With PBEsol on HSE06 geometries, we obtain for N-site Sb in beta-Si3N4 (charge -3, spin 1/2, on the N site with 3 Si at a mean 1.74 Å, about C1 symmetry, nucleus: N with 3 Si at 1.71 to 1.78 Å, 4.25 Å from the atom with the most spin) (remark: this charge is never the stable one) an isotropic ¹⁴N hyperfine coupling a of 12.2 MHz, an axial ¹⁴N hyperfine coupling b (A∥ = a + 2b) of 1.64 MHz, a quadrupole coupling eQVzz/h of ¹⁴N of -2.04 MHz and a net spin on the atom (in its Voronoi cell) of 0.039 electrons.

With PBEsol on HSE06 geometries, we obtain for the N-B pair (N_i–B_Ga) in GaN (charge +1, spin 1, about Cs symmetry, nucleus: N with 1 N at 1.27 Å and 2 Ga at 1.96 Å, part of the defect, 1.27 Å from the atom with the most spin) an isotropic ¹⁴N hyperfine coupling a of 6.78 MHz, an axial ¹⁴N hyperfine coupling b (A∥ = a + 2b) of 10.4 MHz, a quadrupole coupling eQVzz/h of ¹⁴N of 0.93 MHz and a net spin on the atom (in its Voronoi cell) of 0.695 electrons.